HSE06 ΔSCF on r2SCAN+rVV10 geometries predicts that a C atom (in C4H12N2Si; bonded to 3 H and N; one of 3 alike) of the adsorbed product of the step O-SiH(NMe2)2* + H → O-SiH(NMe2)(NMeCH2)* + H2 (earlier: SiH(NMe2)3 binds at O-H and loses NMe2 as HNMe2) on (101) face of alpha-cristobalite SiO<sub>2</sub> carrying 4.9 hydroxyls per square nanometre as single silanols (coverage 0.61 per nm²) (remark: its lab check passed, but had no case like this; the product may have lower forms) has a core-level C 1s binding energy (from the vacuum level of the adsorbate-free surface, calibrated to one measured line) of 291.27 eV.